Simulation summary

According to HLE16, the Si(010) surface in P21/m (3.8 Å film with H-terminated surfaces) has an electron affinity (EA) of 3.30 eV.

According to AM05, CsRbRuCl4Br2 in I-4m2 has a magnetic moment of 0.22 μB per atom.

At the HSE06 hybrid DFT level, a neutral Nb-on-Ta antisite in ordered Ta0.5Nb1.5C in Pmn21 (vs. pure elements, 24 atoms/cell) (remark: doubtful: it includes the strain energy of another functional's geometry) shows a formation energy of 0.19 eV.

At the r²SCAN-L level, B-Nb2O5 in C2/c shows a theoretical largest energy gap near the Fermi level of 2.761 eV and a theoretical occupied-unoccupied gap of 2.761 eV. Experiment gives Nb2O5 (U3O8 type) a band gap of 3.3 eV.

According to HSE06 hybrid DFT, a neutral Al vacancy (10-fold site) in EuFe4Al8 in I4/mmm (26-atom cell, from the pure elements) (remark: doubtful: it includes the strain energy of another functional's geometry) has a formation energy of 2.05 eV.

According to MS0, Ge substituting for Sb (site 1 of 3) in In7AlAs5Sb3 in Pm (1 in 6) (remark: doubtful: it includes the strain energy of another functional's geometry) has an energy of substitution of 0.97 eV.

According to PET-OMat-S (machine-learned potential), the CuInS2(100) surface in Pnma (12.8-Å-thick slab) has a surface energy γ of 0.22 J m⁻².

According to DFT (PBEsol), Zn incorporated on the Al sublattice (site 1 of 2) in ordered In0.75Al0.25As in Pm (sublattice concentration 1/4) (remark: doubtful) has an energy of substitution of 0.88 eV.

According to HSE06 hybrid DFT, the (001) surface of CoNi2 in Immm (3.7 Å film) (remark: doubtful: the cells may be in different spin or electronic states, so their differences needn't come from the stated change) has a magnetic moment of 1.28 μB per atom.

According to r2SCAN meta-GGA, Ti3Fe5RuSi3 in Imm2 has a mean atomic volume of 11.6 A^3/atom.

According to DFT (PBEsol), the (010) surface of YbBr2 in Pnnm (10.1 Å film) has a surface energy γ of 0.28 J m⁻².

At the r2SCAN meta-GGA level, Ag incorporated on the Sc sublattice in Sc2C in P-3m1 (x_Ag = 25%) shows a unit-cell parameter a of 3.442 Å, a unit-cell parameter c of 5.047 Å, a ⟨d_NN⟩ (dopant site, 3-fold coordination) of 2.366 Å and a relative change in mean atomic volume of -4.308 %.

At the DFT-LDA level, the SrBe2N2(101) surface in I4/mcm (8.9-Å-thick slab) shows a theoretical smallest direct gap of 1.737 eV.

According to rSCAN, Hf incorporated on the La sublattice in LaPtAs in P-6m2 (sublattice concentration 1/12) (remark: doubtful: it includes the strain energy of another functional's geometry) has an energy of substitution of 2.24 eV.

At the r²SCAN+SOC level, the (001) surface of CrB-type SrGe in Cmcm (6.2 Å film) shows a surface energy γ of 0.74 J m⁻².

According to PET-OMat-S (machine-learned potential), a neutral P vacancy (site 1 of 4) in Al3NP2 in P3m1 (vs. pure elements, 48 atoms/cell) has a formation energy of 2.40 eV.